First-principles data

[DFT-PBEsol] Al3PAs2 in Imm2, #44 (remark: doubtful): mean electron effective mass = 0.31 m_e
[DFT-r2SCAN] cubic barium zirconate in Pm-3m, #221, +2.25% uniaxial strain along [001]: mean electron effective mass = 0.52 m_e
[rev-vdW-DF2] WMoO6 in Pmc21, #26, +1.5% biaxial strain in the (001) plane, other dimensions held: mean electron effective mass = 0.98 m_e
[rVV10] Sn2SSe in Amm2, #38: mean electron effective mass = 0.22 m_e
[r²SCAN+rVV10] germanium monosulfide (GeS), two-dimensional crystal (remark: doubtful): mean electron effective mass = 0.18 m_e
[DFT-PBEsol] ZrSiN2O in Cc, #9: mean electron effective mass = 2.18 m_e
[WC] dreyerite (bismuth vanadate), +2.4% uniaxial strain along [110]: mean electron effective mass = 1.22 m_e
[DFT-r2SCAN] strontium iodide (SrI2) in Fm-3m, #225, +3% biaxial strain in the (001) plane (remark: doubtful): mean electron effective mass = 0.54 m_e
[DFT-PBEsol] CdAlGaS4 in I-4, #82, -1% biaxial strain in the (110) plane: mean electron effective mass = 0.24 m_e
[DFT-PBE] LiLu4AlSe8 in F-43m, -1.2% biaxial strain in the (110) plane: mean electron effective mass = 0.27 m_e
[rSCAN] MgPbSSe in R3m, #160: mean electron effective mass = 0.30 m_e
[DFT-PBE] potassium bismuthide (K3Bi) in Fm-3m, #225, at 2 GPa: mean electron effective mass = 0.08 m_e
[DFT-PBEsol] SnGeSiO6 in P2, #3: mean electron effective mass = 0.47 m_e
[GLLB-SC] Sn3GeO4 in C2/m, #12: mean electron effective mass = 0.45 m_e
[DFT-PBE] octalithium stannate (Li8SnO6) in R-3, #148: mean electron effective mass = 0.61 m_e
[DFT-PBEsol] Cs2AgBiF6 in Fm-3m, #225: mean electron effective mass = 0.69 m_e
[AM05] CsRbPtI6 in F-43m, -0.8% biaxial strain in the (111) plane: mean electron effective mass = 0.36 m_e
[PBE+D3] Cd5S4Se in R3m, #160, +1.6% biaxial strain in the (10-10) plane: mean electron effective mass = 0.10 m_e
[GLLB-SC] WMoSe4 in P-6m2, #187, +2% biaxial strain in the (0001) plane, other dimensions held: mean electron effective mass = 0.73 m_e
[DFT-PBEsol] ScInN2 in Pna21, #33: mean electron effective mass = 0.49 m_e
[TASK] Cd6S2Se3Te in P31m, #157: mean electron effective mass = 0.17 m_e
[DFT-PBEsol] Pb2Hg2S3Se in P3m1, #156, at 3 GPa (remark: doubtful: the gap is so narrow that the bands may be inverted): mean electron effective mass = 0.13 m_e
[DFT-PBEsol] TaNbO5 in P2/m, #10, +3.38% shear strain between [010] and [100]: mean electron effective mass = 0.45 m_e
[DFT (LDA)] rock-salt LiCl in Fm-3m, at 4.5 GPa: mean electron effective mass = 0.40 m_e
[AM05] ScZnGaO4 in R3m: mean electron effective mass = 0.26 m_e
[DFT-PBE] InSc3N4 in C2/m: mean electron effective mass = 0.47 m_e
[r²SCAN+D3(BJ)] W5S6Se4 in Cm, -0.8% biaxial strain in the (001) plane (remark: doubtful): mean electron effective mass = 0.55 m_e
[DFT (LDA)] GeSi3O8 in P2/m, #10, -1% biaxial strain in the (001) plane: mean electron effective mass = 0.48 m_e
[optB88-vdW] YScIn2N4 in Pmm2: mean electron effective mass = 0.19 m_e
[DFT (LDA)] Ge5Si in Imm2, #44, +1.5% biaxial strain in the (001) plane (remark: doubtful: the gap is so narrow that the bands may be inverted): mean electron effective mass = 0.25 m_e
[DFT-PBE] Al3AsSb2 in Imm2, #44 (remark: doubtful): mean electron effective mass = 0.10 m_e
[rev-vdW-DF2] CaSnCl4 in P4/nmm, #129, at 1 GPa: mean electron effective mass = 0.59 m_e